First-principles data

Compound; Space group; System; Functional; Remark; Result
Zn₆Se₅Te; P31m, #157; (10-10) surface, 6.0 Å film; DFT-r2SCAN; -; γ_surf 0.39 J/m²
RhCoNi₄Al₆; Pmm2, #25; neutral vacant nickel site (site 4 of 4), 24-atom cell; DFT (LDA); doubtful; total spin magnetic moment of the cell 0.019 μB
TaCu₅; P4/mmm, #123; -; DFT (LDA); doubtful: it includes the strain energy of another functional's geometry; ΔEf 0.08 eV per atom
ordered In₀.₅Ga₀.₅P₀.₅Sb₀.₅; Pmm2, #25; neutral antimony-on-gallium antisite (next to 2 P and 2 Sb), 32-atom cell; DFT-HSE06; -; "calculated widest DOS gap near the Fermi level EF 0.611 eV; calculated energy gap between occupied and unoccupied states 0.611 eV"
Mg₂YBiO₆; R3, #146; tungsten incorporated on the bismuth sublattice, 1 in 4; DFT-PBEsol; -; substitution energy E_sub -4.68 eV
Au₃In₃Sn; R-3, #148; (11-20) surface, 8.2 Å film; DFT-r2SCAN; -; "mean nearest-neighbour (NN) spacing 2.742 Å; slab thickness between the outermost nuclei 6.516 Å; smallest interatomic separation 2.677 Å"
IrRh₃Cu₃; P6₃/m, #176; -; DFT-r2SCAN; -; DOS near EF (about ±0.4 eV) 0.989 states/eV per atom
Mg₈Pt₂Ni; C2/m, #12; (110) surface, 8.5 Å film; SOGGA; doubtful: it includes the strain energy of another functional's geometry; γ_surf 1.13 J/m²
ScAl₂; P6/mmm, #191; (11-20) surface, 8.9 Å film; mBEEF; -; vacuum work function 4.32 eV
aluminum diboride; -; (10-11)-cut slab, about 10 Å thick, with In for the outermost Al; DFT-PBEsol; -; DOS near EF (about ±0.2 eV) 0.143 states/eV per atom
Ba₄As₂Se; Fd-3m, #227; -; DFT-r2SCAN; doubtful; hole effective mass mh* harmonically averaged over directions 1.766 m₀
LaPd; Pnma, #62; -; M06-SX; -; DOS near EF (about ±0.4 eV) 0.552 states/eV per atom